* Ga4AlInN4SbP [Cm]: optB86b-vdW (remark: doubtful: it includes the strain energy of another functional's geometry) energy of mixing from Ga4Al2N4SbP and Ga4In2N4SbP in the Cm structure 46.67 meV/atom